Computed values

pristine Pt(111), one impact of a neutral 6.8 eV Xe atom, incident at 30° from the normal, on a line that passes 0.53 Å from Pt at the top and 0.58 Å from Pt 2.3 Å below the top, slab at 0 K by r2SCAN molecular dynamics (remark: not checked against measurements; one trajectory, not a mean) -> kinetic energy of the reflected Xe 1.81 eV, share of its energy that the reflected Xe keeps 26.6 %, exit angle of the reflected Xe (from the normal) 29 degrees, scattering angle of the reflected Xe (from its incident direction) 126 degrees